Computed values

Pt5Ga3 in Cmmm; DFT (r2SCAN); width of the hyperbolic energy window 0.00 eV; chroma 5; L* 77; CIELAB red–green component 0.00; b* component in CIE L*a*b* color space -5; lowest principal plasma energy 3.40 eV
Li2Ga2Al in R-3m; DFT (r2SCAN); width of the hyperbolic energy window 0.00 eV; chroma 5; L* 88; CIELAB red–green component -3; b* component in CIE L*a*b* color space 4; lowest principal plasma energy 6.34 eV
LiMgCdIn in I-4m2; DFT (r2SCAN); width of the hyperbolic energy window 0.00 eV; chroma 7; L* 92; CIELAB red–green component 0.00; b* component in CIE L*a*b* color space 7; lowest principal plasma energy 6.32 eV
CuSb2 in Pa-3; DFT (r2SCAN); width of the hyperbolic energy window 0.00 eV; chroma 3; L* 89; CIELAB red–green component 0.00; b* component in CIE L*a*b* color space 3; lowest principal plasma energy 5.24 eV
Zr2NBr2 in P-3m1; DFT (r2SCAN); width of the hyperbolic energy window 0.72 eV; chroma 16; L* 70; CIELAB red–green component -6; b* component in CIE L*a*b* color space 14; lowest principal plasma energy 0.53 eV
Nb2Ga7C in R-3m; DFT (r2SCAN); width of the hyperbolic energy window 0.00 eV; chroma 3; L* 92; CIELAB red–green component 0.00; b* component in CIE L*a*b* color space 3; lowest principal plasma energy 3.07 eV
CrB-type TaB; DFT (r2SCAN); width of the hyperbolic energy window 0.00 eV; chroma 8; L* 78; CIELAB red–green component -1; b* component in CIE L*a*b* color space 8; lowest principal plasma energy 4.42 eV
full-Heusler LuPd2Sn; DFT (r2SCAN); width of the hyperbolic energy window 0.00 eV; chroma 26; L* 81; CIELAB red–green component -7; b* component in CIE L*a*b* color space 25; lowest principal plasma energy 4.89 eV
Sc2Ru2Rh4C in I4/mmm; DFT (r2SCAN); width of the hyperbolic energy window 0.00 eV; chroma 6; L* 75; CIELAB red–green component 4; b* component in CIE L*a*b* color space -4; lowest principal plasma energy 4.93 eV
MgCdPb in P4mm; DFT (r2SCAN); width of the hyperbolic energy window 0.00 eV; chroma 0.00; L* 93; CIELAB red–green component 0.00; b* component in CIE L*a*b* color space 0.00; lowest principal plasma energy 6.13 eV
LiTi5N6 in C2/m; DFT (r2SCAN); width of the hyperbolic energy window 0.00 eV; chroma 14; L* 54; CIELAB red–green component 14; b* component in CIE L*a*b* color space -3; lowest principal plasma energy 4.51 eV
SrGaSi in P-6m2; r2SCAN+rVV10; width of the hyperbolic energy window 0.16 eV; chroma 11; L* 67; CIELAB red–green component -6; b* component in CIE L*a*b* color space -10; lowest principal plasma energy 3.05 eV
corundum-type Ti2O3 in R-3c; r2SCAN+rVV10; width of the hyperbolic energy window 0.49 eV; chroma 21; L* 82; CIELAB red–green component -12; b* component in CIE L*a*b* color space 18; total solar absorptance of a smooth, flat surface 47 %
SrZnSbAs in P4/nmm; DFT (r2SCAN); width of the hyperbolic energy window 1.28 eV; chroma 13; L* 59; CIELAB red–green component 6; b* component in CIE L*a*b* color space -12; lowest principal plasma energy 0.81 eV
SrNi2Si2 in I4/mmm; DFT (r2SCAN); width of the hyperbolic energy window 0.00 eV; chroma 4; L* 68; CIELAB red–green component -1; b* component in CIE L*a*b* color space -3; lowest principal plasma energy 4.94 eV
MgZrPt2 in Fm-3m; DFT (r2SCAN); width of the hyperbolic energy window 0.00 eV; chroma 11; L* 69; CIELAB red–green component 10; b* component in CIE L*a*b* color space 3; lowest principal plasma energy 6.60 eV
Zr4P4S in I4/m; DFT (r2SCAN); width of the hyperbolic energy window 0.00 eV; chroma 2; L* 68; CIELAB red–green component 2; b* component in CIE L*a*b* color space -1; lowest principal plasma energy 3.47 eV
SrAs in P6_3/mmc; r2SCAN+rVV10; width of the hyperbolic energy window 1.65 eV; chroma 5; L* 69; CIELAB red–green component -2; b* component in CIE L*a*b* color space -5; lowest principal plasma energy 0.71 eV
Sr2Sn3Bi3 in R-3m; DFT (r2SCAN); width of the hyperbolic energy window 0.00 eV; chroma 3; L* 91; CIELAB red–green component 0.00; b* component in CIE L*a*b* color space 3; lowest principal plasma energy 5.50 eV
PtInAl in P4/nmm; DFT (r2SCAN); width of the hyperbolic energy window 0.00 eV; chroma 34; L* 89; CIELAB red–green component -3; b* component in CIE L*a*b* color space 34; lowest principal plasma energy 7.39 eV
LuTe4 in P4/nmm; r2SCAN+rVV10; width of the hyperbolic energy window 2.12 eV; chroma 20; L* 81; CIELAB red–green component 0.00; b* component in CIE L*a*b* color space 20; lowest principal plasma energy 0.24 eV
Ta2Te3 in C2/m; DFT (r2SCAN); width of the hyperbolic energy window 0.00 eV; chroma 5; L* 70; CIELAB red–green component -1; b* component in CIE L*a*b* color space 5; lowest principal plasma energy 1.36 eV
CaMg5B4 in P-6m2; DFT (r2SCAN); width of the hyperbolic energy window 0.26 eV; chroma 3; L* 89; CIELAB red–green component -2; b* component in CIE L*a*b* color space 3; lowest principal plasma energy 1.67 eV
ordered MgIn0.5Ga0.5 in P4/mmm; DFT (r2SCAN); width of the hyperbolic energy window 0.00 eV; L* 91; lowest principal plasma energy 8.92 eV
HfSbTe in P4/nmm; r2SCAN+D4; width of the hyperbolic energy window 0.58 eV; chroma 5; L* 75; CIELAB red–green component -5; b* component in CIE L*a*b* color space 0.00; lowest principal plasma energy 1.43 eV
Hf3TiC2Cl4 in P3m1; r2SCAN+rVV10; width of the hyperbolic energy window 1.05 eV; chroma 27; L* 66; CIELAB red–green component 12; b* component in CIE L*a*b* color space 24; lowest principal plasma energy 0.15 eV
BaCdIn2Pb in I4mm; DFT (r2SCAN); width of the hyperbolic energy window 0.00 eV; chroma 2; L* 83; CIELAB red–green component -2; b* component in CIE L*a*b* color space -1; lowest principal plasma energy 2.69 eV
CaMg4Pd in Pmma; DFT (r2SCAN); width of the hyperbolic energy window 0.00 eV; chroma 3; L* 89; CIELAB red–green component -3; b* component in CIE L*a*b* color space -1; lowest principal plasma energy 4.49 eV
CaPd2Si2 in I4/mmm; DFT (r2SCAN); width of the hyperbolic energy window 0.00 eV; L* 81; lowest principal plasma energy 5.19 eV; Q_LSP (−ε′/ε″) at 633 nm 0.92; reflectivity R(λ = 633 nm) 67 %; T_vis (10 nm film) 44 %
Nb22Cd5C22 in I4/mmm; DFT (r2SCAN); width of the hyperbolic energy window 0.00 eV; chroma 17; L* 80; CIELAB red–green component 0.00; b* component in CIE L*a*b* color space 17; lowest principal plasma energy 2.37 eV
Ni4Zn3Ge in Im-3m; DFT (r2SCAN); width of the hyperbolic energy window 0.00 eV; chroma 16; L* 78; CIELAB red–green component -5; b* component in CIE L*a*b* color space 15; lowest principal plasma energy 5.53 eV
SrRh6As4 in P-6m2; DFT (r2SCAN); width of the hyperbolic energy window 0.00 eV; chroma 3; L* 77; CIELAB red–green component -3; b* component in CIE L*a*b* color space 0.00; lowest principal plasma energy 3.00 eV